tetragonal HfPdBi in I4mm, #107, neutral Hf on the Bi site, periodic cell with 27 atoms | GGA-PBEsol | DOS within ~0.4 eV of E_F 0.625 states/eV per atom